Calculated properties

crystal; symmetry; theory; V/N [A^3/atom]
ordered Zn0.25Cd0.75S0.25Te0.75; R3m; r2SCAN; 31
WAl3; Fmmm; r2SCAN; 15